Relaxed structures from a DFT study of the etch step (*Si)2(*SiCl)SiCl + Br(g) → Si-Br-Si, with the radical bridging the two atoms whose bond has parted (Br• breaking the Si-Si dimer bond) on Si(100)-(2×1), with one Cl on each dimer atom

They can include metastable forms and reference structures, such as a clean host or a free molecule. Learned potentials proposed many of the starting structures, and made any amorphous part.

A slab (BrCl8H16Si56, net moment 1 μB), relaxed in r2SCAN+rVV10 with the first 32 atoms held:
81
Lattice="10.8715 0 0 0 10.8715 0 0 0 27.5" pbc="T T F"
H 0.805 0.805 6.004
H 6.24 0.804 6
H 1.913 1.913 6.004
H 7.35 1.914 6
H 3.523 3.523 6.004
H 8.958 3.522 6
H 4.63 4.63 6.004
H 10.068 4.632 6
H 0.804 6.24 6
H 6.241 6.241 6.004
H 1.914 7.35 6
H 7.348 7.348 6.004
H 3.522 8.958 6
H 8.959 8.959 6.004
H 4.632 10.068 6
H 10.066 10.066 6.004
Si 0 0 6.927
Si 5.436 0 6.927
Si 2.718 2.718 6.927
Si 8.154 2.718 6.927
Si 0 5.436 6.927
Si 5.436 5.436 6.927
Si 2.718 8.154 6.927
Si 8.154 8.154 6.927
Si 4.077 1.359 8.286
Si 9.513 1.359 8.286
Si 1.359 4.077 8.286
Si 6.795 4.077 8.286
Si 4.077 6.795 8.286
Si 9.513 6.795 8.286
Si 1.359 9.513 8.286
Si 6.795 9.513 8.286
Si 8.131 0.028 9.643
Si 5.455 2.708 9.642
Si 10.843 2.742 9.642
Si 8.163 5.419 9.643
Si 2.698 5.459 9.647
Si 0.035 8.128 9.637
Si 5.416 8.169 9.647
Si 2.745 10.834 9.642
Si 1.359 1.353 10.899
Si 4.088 4.095 10.933
Si 6.788 6.793 10.941
Si 9.53 9.516 10.898
Si 6.789 1.376 11.075
Si 9.496 4.081 11.073
Si 1.362 6.791 11.088
Si 4.074 9.488 11.092
Si 0.009 0 12.229
Si 2.721 2.716 12.213
Si 8.183 8.162 12.218
Si 5.43 5.447 12.297
Si 5.432 0.008 12.454
Si 8.135 2.741 12.49
Si 10.856 5.437 12.467
Si 2.722 8.123 12.52
Si 1.386 3.964 13.647
Si 9.581 1.303 13.692
Si 3.976 1.411 13.693
Si 9.441 6.865 13.727
Si 6.905 9.484 13.662
Si 1.289 9.572 13.724
Si 6.712 4.162 13.788
Si 4.175 6.733 13.821
Si 2.192 0.503 14.931
Si 0.493 2.207 14.919
Si 5.983 7.765 14.935
Si 10.36 8.67 14.931
Si 8.677 10.387 14.915
Si 4.941 3.111 14.977
Si 7.655 5.983 14.989
Si 3.609 5.097 15.465
Cl 1.694 5.441 16.236
Cl 5.651 2.217 16.691
Cl 5.479 8.701 16.703
Cl 2.647 0.058 16.887
Cl 10.804 2.613 16.856
Cl 8.343 5.483 16.864
Cl 10.808 8.291 16.904
Cl 8.281 10.849 16.876
Br 4.765 5.505 17.362

A slab (BrCl8H16Si56), relaxed in r2SCAN+rVV10 with the first 32 atoms held:
81
Lattice="10.8715 0 0 0 10.8715 0 0 0 27.5" pbc="T T F"
H 0.805 0.805 6.004
H 6.24 0.804 6
H 1.913 1.913 6.004
H 7.35 1.914 6
H 3.523 3.523 6.004
H 8.958 3.522 6
H 4.63 4.63 6.004
H 10.068 4.632 6
H 0.804 6.24 6
H 6.241 6.241 6.004
H 1.914 7.35 6
H 7.348 7.348 6.004
H 3.522 8.958 6
H 8.959 8.959 6.004
H 4.632 10.068 6
H 10.066 10.066 6.004
Si 0 0 6.927
Si 5.436 0 6.927
Si 2.718 2.718 6.927
Si 8.154 2.718 6.927
Si 0 5.436 6.927
Si 5.436 5.436 6.927
Si 2.718 8.154 6.927
Si 8.154 8.154 6.927
Si 4.077 1.359 8.286
Si 9.513 1.359 8.286
Si 1.359 4.077 8.286
Si 6.795 4.077 8.286
Si 4.077 6.795 8.286
Si 9.513 6.795 8.286
Si 1.359 9.513 8.286
Si 6.795 9.513 8.286
Si 8.129 0.029 9.64
Si 5.458 2.695 9.649
Si 10.84 2.744 9.638
Si 8.167 5.417 9.645
Si 2.706 5.458 9.64
Si 0.026 8.133 9.646
Si 5.419 8.171 9.648
Si 2.745 10.84 9.645
Si 1.349 1.349 10.897
Si 4.088 4.086 10.927
Si 6.792 6.792 10.941
Si 9.511 9.522 10.911
Si 6.788 1.352 11.088
Si 9.492 4.069 11.077
Si 1.376 6.795 11.075
Si 4.087 9.51 11.09
Si -0.001 0.003 12.236
Si 2.701 2.723 12.207
Si 8.147 8.182 12.237
Si 5.451 5.421 12.283
Si 10.865 5.434 12.442
Si 5.43 0.013 12.515
Si 8.136 2.71 12.501
Si 2.75 8.131 12.498
Si 9.56 1.271 13.731
Si 3.985 1.477 13.703
Si 1.387 3.98 13.677
Si 9.469 6.883 13.669
Si 1.322 9.589 13.694
Si 6.728 4.135 13.785
Si 4.159 6.682 13.785
Si 6.849 9.434 13.763
Si 2.214 0.529 14.933
Si 0.482 2.199 14.929
Si 7.738 5.95 14.946
Si 10.408 8.655 14.913
Si 3.116 4.886 14.954
Si 5.966 7.618 15.002
Si 8.685 10.328 14.959
Si 5.051 3.326 15.275
Cl 5.717 1.478 16.117
Cl 2.237 5.584 16.68
Cl 8.618 5.51 16.754
Cl 0.016 2.673 16.874
Cl 0.041 8.23 16.855
Cl 5.479 8.232 16.903
Cl 2.639 10.865 16.87
Cl 8.398 10.71 16.959
Br 5.431 4.493 17.229

A slab (BrCl8H16Si56, net moment 1 μB), relaxed in r2SCAN+rVV10 with the first 32 atoms held:
81
Lattice="10.8715 0 0 0 10.8715 0 0 0 27.5" pbc="T T F"
H 0.805 0.805 6.004
H 6.24 0.804 6
H 1.913 1.913 6.004
H 7.35 1.914 6
H 3.523 3.523 6.004
H 8.958 3.522 6
H 4.63 4.63 6.004
H 10.068 4.632 6
H 0.804 6.24 6
H 6.241 6.241 6.004
H 1.914 7.35 6
H 7.348 7.348 6.004
H 3.522 8.958 6
H 8.959 8.959 6.004
H 4.632 10.068 6
H 10.066 10.066 6.004
Si 0 0 6.927
Si 5.436 0 6.927
Si 2.718 2.718 6.927
Si 8.154 2.718 6.927
Si 0 5.436 6.927
Si 5.436 5.436 6.927
Si 2.718 8.154 6.927
Si 8.154 8.154 6.927
Si 4.077 1.359 8.286
Si 9.513 1.359 8.286
Si 1.359 4.077 8.286
Si 6.795 4.077 8.286
Si 4.077 6.795 8.286
Si 9.513 6.795 8.286
Si 1.359 9.513 8.286
Si 6.795 9.513 8.286
Si 8.128 0.034 9.637
Si 5.459 2.698 9.646
Si 10.836 2.745 9.643
Si 8.169 5.416 9.647
Si 2.707 5.455 9.641
Si 0.028 8.131 9.643
Si 5.419 8.165 9.643
Si 2.743 10.842 9.642
Si 1.353 1.357 10.9
Si 4.096 4.089 10.931
Si 6.794 6.79 10.94
Si 9.515 9.529 10.9
Si 6.79 1.361 11.087
Si 9.489 4.073 11.09
Si 1.375 6.79 11.074
Si 4.08 9.497 11.075
Si 10.87 0.008 12.23
Si 2.714 2.725 12.211
Si 8.159 8.184 12.22
Si 5.448 5.43 12.293
Si 8.124 2.719 12.516
Si 0.004 5.433 12.452
Si 2.74 8.133 12.49
Si 5.437 10.858 12.471
Si 3.961 1.39 13.648
Si 9.569 1.285 13.724
Si 1.405 3.977 13.691
Si 9.481 6.903 13.663
Si 6.861 9.438 13.733
Si 1.303 9.58 13.692
Si 6.734 4.171 13.812
Si 4.16 6.707 13.786
Si 2.204 0.495 14.919
Si 0.497 2.192 14.929
Si 7.761 5.979 14.935
Si 10.389 8.674 14.915
Si 8.67 10.355 14.934
Si 3.109 4.932 14.972
Si 5.979 7.648 14.99
Si 5.092 3.583 15.438
Cl 5.463 1.66 16.191
Cl 8.69 5.484 16.709
Cl 2.225 5.636 16.693
Cl 0.054 2.648 16.885
Cl 5.479 8.321 16.871
Cl 10.859 8.273 16.875
Cl 2.615 10.815 16.857
Cl 8.298 10.798 16.91
Br 5.503 4.716 17.352

A slab (BrCl8H16Si56, net moment 1 μB), relaxed in r2SCAN+rVV10 with the first 32 atoms held:
81
Lattice="10.8715 0 0 0 10.8715 0 0 0 27.5" pbc="T T F"
H 0.805 0.805 6.004
H 6.24 0.804 6
H 1.913 1.913 6.004
H 7.35 1.914 6
H 3.523 3.523 6.004
H 8.958 3.522 6
H 4.63 4.63 6.004
H 10.068 4.632 6
H 0.804 6.24 6
H 6.241 6.241 6.004
H 1.914 7.35 6
H 7.348 7.348 6.004
H 3.522 8.958 6
H 8.959 8.959 6.004
H 4.632 10.068 6
H 10.066 10.066 6.004
Si 0 0 6.927
Si 5.436 0 6.927
Si 2.718 2.718 6.927
Si 8.154 2.718 6.927
Si 0 5.436 6.927
Si 5.436 5.436 6.927
Si 2.718 8.154 6.927
Si 8.154 8.154 6.927
Si 4.077 1.359 8.286
Si 9.513 1.359 8.286
Si 1.359 4.077 8.286
Si 6.795 4.077 8.286
Si 4.077 6.795 8.286
Si 9.513 6.795 8.286
Si 1.359 9.513 8.286
Si 6.795 9.513 8.286
Si 8.132 0.021 9.643
Si 5.458 2.696 9.642
Si 10.85 2.74 9.643
Si 8.176 5.414 9.643
Si 2.696 5.457 9.643
Si 0.022 8.132 9.642
Si 5.414 8.175 9.642
Si 2.74 10.85 9.643
Si 1.357 1.358 10.922
Si 4.077 4.077 10.921
Si 6.795 6.795 10.921
Si 9.513 9.512 10.922
Si 6.795 1.36 11.077
Si 9.513 4.077 11.078
Si 1.358 6.794 11.077
Si 4.076 9.512 11.076
Si 2.719 2.717 12.243
Si 5.437 5.434 12.242
Si 8.155 8.152 12.244
Si 0 10.87 12.245
Si 5.436 -0.001 12.472
Si 8.154 2.718 12.475
Si 10.87 5.438 12.477
Si 2.716 8.154 12.473
Si 9.577 1.291 13.725
Si 4.008 1.421 13.723
Si 1.42 4.006 13.724
Si 6.73 4.145 13.725
Si 4.145 6.732 13.72
Si 9.444 6.86 13.73
Si 6.861 9.447 13.722
Si 1.293 9.578 13.726
Si 2.214 0.501 14.942
Si 0.502 2.21 14.941
Si 4.94 3.21 14.937
Si 3.23 4.927 14.924
Si 7.646 5.941 14.946
Si 5.937 7.655 14.938
Si 10.368 8.656 14.941
Si 8.656 10.367 14.94
Cl 2.708 0.005 16.875
Cl 0 2.713 16.871
Cl 5.424 2.717 16.868
Cl 2.691 5.424 16.864
Cl 8.127 5.446 16.881
Cl 5.418 8.157 16.859
Cl 10.87 8.155 16.871
Cl 8.156 10.864 16.872
Br 4.468 5.384 19.316

A slab (BrCl8H16Si56), relaxed in r2SCAN+rVV10 with the first 32 atoms held:
81
Lattice="10.8715 0 0 0 10.8715 0 0 0 27.5" pbc="T T F"
H 0.805 0.805 6.004
H 6.24 0.804 6
H 1.913 1.913 6.004
H 7.35 1.914 6
H 3.523 3.523 6.004
H 8.958 3.522 6
H 4.63 4.63 6.004
H 10.068 4.632 6
H 0.804 6.24 6
H 6.241 6.241 6.004
H 1.914 7.35 6
H 7.348 7.348 6.004
H 3.522 8.958 6
H 8.959 8.959 6.004
H 4.632 10.068 6
H 10.066 10.066 6.004
Si 0 0 6.927
Si 5.436 0 6.927
Si 2.718 2.718 6.927
Si 8.154 2.718 6.927
Si 0 5.436 6.927
Si 5.436 5.436 6.927
Si 2.718 8.154 6.927
Si 8.154 8.154 6.927
Si 4.077 1.359 8.286
Si 9.513 1.359 8.286
Si 1.359 4.077 8.286
Si 6.795 4.077 8.286
Si 4.077 6.795 8.286
Si 9.513 6.795 8.286
Si 1.359 9.513 8.286
Si 6.795 9.513 8.286
Si 8.14 0.013 9.646
Si 5.464 2.689 9.634
Si 10.861 2.731 9.635
Si 8.164 5.423 9.636
Si 2.689 5.464 9.634
Si 0.014 8.14 9.646
Si 5.423 8.164 9.636
Si 2.731 10.861 9.635
Si 1.354 1.353 10.942
Si 4.077 4.077 10.891
Si 6.8 6.8 10.942
Si 9.513 4.077 11.037
Si 4.077 9.513 11.037
Si 9.513 9.512 10.954
Si 6.8 1.354 11.072
Si 1.354 6.799 11.072
Si 2.73 2.73 12.208
Si 5.423 5.422 12.208
Si 0.003 0.002 12.273
Si 8.151 8.151 12.273
Si 8.184 2.708 12.436
Si 10.841 5.445 12.436
Si 2.708 8.184 12.436
Si 5.445 10.841 12.436
Si 3.963 1.359 13.645
Si 1.359 3.963 13.645
Si 6.795 4.19 13.645
Si 4.191 6.795 13.644
Si 9.572 1.296 13.75
Si 9.454 6.857 13.75
Si 6.857 9.454 13.751
Si 1.297 9.571 13.751
Si 5.393 2.76 14.804
Si 2.76 5.394 14.802
Si 2.203 0.504 14.93
Si 0.506 2.202 14.93
Si 7.649 5.951 14.93
Si 5.952 7.648 14.93
Si 10.356 8.668 14.942
Si 8.669 10.357 14.942
Cl 6.362 1.788 16.299
Br 4.078 4.078 16.295
Cl 1.789 6.365 16.298
Cl 2.795 0.063 16.86
Cl 0.066 2.794 16.861
Cl 8.089 5.359 16.86
Cl 5.36 8.088 16.861
Cl 10.621 8.4 16.976
Cl 8.404 10.627 16.975

A slab (BrCl8H16Si56), relaxed in r2SCAN+rVV10 with the first 32 atoms held:
81
Lattice="10.8715 0 0 0 10.8715 0 0 0 27.5" pbc="T T F"
H 0.805 0.805 6.004
H 6.24 0.804 6
H 1.913 1.913 6.004
H 7.35 1.914 6
H 3.523 3.523 6.004
H 8.958 3.522 6
H 4.63 4.63 6.004
H 10.068 4.632 6
H 0.804 6.24 6
H 6.241 6.241 6.004
H 1.914 7.35 6
H 7.348 7.348 6.004
H 3.522 8.958 6
H 8.959 8.959 6.004
H 4.632 10.068 6
H 10.066 10.066 6.004
Si 0 0 6.927
Si 5.436 0 6.927
Si 2.718 2.718 6.927
Si 8.154 2.718 6.927
Si 0 5.436 6.927
Si 5.436 5.436 6.927
Si 2.718 8.154 6.927
Si 8.154 8.154 6.927
Si 4.077 1.359 8.286
Si 9.513 1.359 8.286
Si 1.359 4.077 8.286
Si 6.795 4.077 8.286
Si 4.077 6.795 8.286
Si 9.513 6.795 8.286
Si 1.359 9.513 8.286
Si 6.795 9.513 8.286
Si 8.14 0.014 9.645
Si 5.463 2.691 9.635
Si 10.862 2.732 9.636
Si 8.164 5.423 9.635
Si 2.69 5.463 9.635
Si 0.015 8.139 9.646
Si 5.422 8.163 9.636
Si 2.731 10.861 9.635
Si 1.356 1.356 10.942
Si 4.076 4.077 10.896
Si 6.797 6.797 10.942
Si 9.516 4.081 11.036
Si 4.073 9.509 11.037
Si 9.513 9.512 10.95
Si 6.799 1.354 11.07
Si 1.355 6.798 11.074
Si 2.729 2.732 12.215
Si 5.422 5.423 12.215
Si 0.004 0.001 12.267
Si 8.151 8.15 12.267
Si 8.186 2.712 12.428
Si 10.844 5.447 12.441
Si 2.707 8.182 12.442
Si 5.441 10.839 12.429
Si 3.966 1.354 13.646
Si 6.8 4.185 13.647
Si 9.574 1.302 13.737
Si 1.359 3.967 13.658
Si 4.188 6.795 13.657
Si 9.452 6.86 13.75
Si 6.852 9.452 13.738
Si 1.293 9.571 13.752
Si 5.383 2.769 14.805
Si 2.788 5.368 14.824
Si 2.203 0.503 14.93
Si 0.504 2.198 14.931
Si 7.651 5.95 14.929
Si 5.957 7.65 14.931
Si 10.34 8.682 14.936
Si 8.654 10.373 14.922
Cl 4.097 4.058 16.085
Cl 6.278 1.869 16.386
Br 1.851 6.31 16.559
Cl 2.787 0.052 16.86
Cl 0.05 2.763 16.865
Cl 8.1 5.364 16.859
Cl 5.393 8.104 16.866
Cl 8.363 10.674 16.945
Cl 10.569 8.44 16.979

A slab (BrCl8H16Si56, net moment 1 μB), relaxed in r2SCAN+rVV10 with the first 32 atoms held:
81
Lattice="10.8715 0 0 0 10.8715 0 0 0 27.5" pbc="T T F"
H 0.805 0.805 6.004
H 6.24 0.804 6
H 1.913 1.913 6.004
H 7.35 1.914 6
H 3.523 3.523 6.004
H 8.958 3.522 6
H 4.63 4.63 6.004
H 10.068 4.632 6
H 0.804 6.24 6
H 6.241 6.241 6.004
H 1.914 7.35 6
H 7.348 7.348 6.004
H 3.522 8.958 6
H 8.959 8.959 6.004
H 4.632 10.068 6
H 10.066 10.066 6.004
Si 0 0 6.927
Si 5.436 0 6.927
Si 2.718 2.718 6.927
Si 8.154 2.718 6.927
Si 0 5.436 6.927
Si 5.436 5.436 6.927
Si 2.718 8.154 6.927
Si 8.154 8.154 6.927
Si 4.077 1.359 8.286
Si 9.513 1.359 8.286
Si 1.359 4.077 8.286
Si 6.795 4.077 8.286
Si 4.077 6.795 8.286
Si 9.513 6.795 8.286
Si 1.359 9.513 8.286
Si 6.795 9.513 8.286
Si 8.134 0.02 9.647
Si 5.459 2.695 9.641
Si 10.859 2.739 9.638
Si 8.172 5.421 9.64
Si 2.691 5.463 9.646
Si 5.414 8.166 9.638
Si 2.733 10.853 9.641
Si 0.02 8.134 9.651
Si 1.359 1.362 10.934
Si 4.076 4.077 10.914
Si 6.792 6.795 10.933
Si 9.512 9.514 10.94
Si 6.794 1.359 11.077
Si 9.534 4.096 11.054
Si 1.356 6.798 11.093
Si 4.058 9.491 11.054
Si 2.733 2.724 12.246
Si 5.43 5.421 12.246
Si 0.002 0.004 12.266
Si 8.149 8.151 12.266
Si 8.185 2.74 12.431
Si 5.413 10.841 12.431
Si 10.866 5.446 12.495
Si 2.707 8.159 12.496
Si 9.57 1.328 13.716
Si 3.999 1.376 13.683
Si 1.423 3.985 13.723
Si 6.778 4.156 13.682
Si 4.169 6.73 13.723
Si 6.826 9.455 13.715
Si 9.449 6.884 13.775
Si 1.27 9.577 13.775
Si 5.193 2.962 14.873
Si 8.59 10.435 14.907
Si 2.212 0.508 14.956
Si 0.495 2.213 14.957
Si 2.813 5.34 15.048
Si 7.646 5.943 14.956
Si 5.94 7.659 14.956
Si 10.277 8.749 14.978
Cl 1.484 6.671 15.897
Cl 5.996 2.161 16.578
Cl 2.739 0.051 16.893
Cl 0 2.756 16.88
Cl 8.103 5.414 16.893
Cl 5.397 8.153 16.88
Cl 8.181 10.842 16.879
Br 3.629 4.521 16.974
Cl 10.449 8.578 17.035
